First-principles data

We ran EAM (force field) on Au4Ag [R-3m] and found that its elastic constant C44 is 25.16 GPa. When the (001) surface of rutile germanium dioxide [P42/mnm] (5.8 Å film) is calculated with r²SCAN, the surface energy is 1.4 J/m². When magnesium oxide [Fm-3m] is calculated with PBEsol+U, the highest zone-centre vibration of the computed cell is 536.6 cm⁻¹. When Cd incorporated on the Al sublattice (next to 2 Cu and 5 Pt) in Pt3CuAl4 [R3] (6.25% Cd) is calculated with revPBE, the density of states within about 0.4 eV of the Fermi level is 0.179 states/eV per atom. When a free-standing 2D crystal of PdTa2S6 is calculated with PET-OMAD-S (machine-learned potential), the formation energy is -0.9 eV per atom. When a free-standing 2D crystal of TiMoS4 [Pm] (1 layer) is calculated with LDA, the work function is 6.3 eV. We ran HSE on the (001) surface of diamond-cubic Ge [Fd-3m] (14.4 Å film, hydrogen-capped) and found that its ionization potential is 4.9 eV. We ran GGA-PBEsol on Pb incorporated on the Al sublattice in lithium aluminum disulfide [R3m] (1 in 7) and found that its substitution energy is 2.3 eV. We ran GGA-PBE on the (100) surface of Al2AsSb [P-4m2] (10.6 Å film) and found that its surface energy is 0.6 J/m². We ran r²SCAN on TaSTe [R3m] and found that its density of states within about 0.2 eV of the Fermi level is 0.678 states/eV per atom and its mean Fermi velocity is 4.159 10⁵ m/s. We ran r²SCAN on Ti incorporated on the Ga sublattice (site 1 of 4) in InGa4AlP6 [P3m1] (1 in 12) and found that its substitution energy is 0.3 eV. When a (10-10) film of Zn (about 12 Å thick) is calculated with GGA-PBE, the density of states within about 0.2 eV of the Fermi level is 0.276 states/eV per atom. We ran GGA-PBE on Pb incorporated on the Ga sublattice in GaAlO3 [R32] (1 in 8) and found that its lattice constant a is 5.014 Å, its lattice constant c is 13.46 Å, its mean distance from the doped site to its 6 nearest neighbours is 2.288 Å and its change in volume per atom is 3.725 %. When a (100)-oriented slab of ordered Hf0.5Ti0.5Si (about 7 Å thick (on the ordered crystal's own axes), with W for the outermost Ti) is calculated with LDA, the calculated band gap is 0.0 eV. When the (111) surface of alpha′-Ag3In [Pm-3m] (9.6 Å film) is calculated with GGA-PBEsol, the surface energy is 0.8 J/m². We ran GGA-PBEsol on the (001) surface of iron monoboride [Cmcm] (7.4 Å film) and found that its work function is 5.1 eV. In experiments on FeB (Pnma), the work function is 3.6 eV.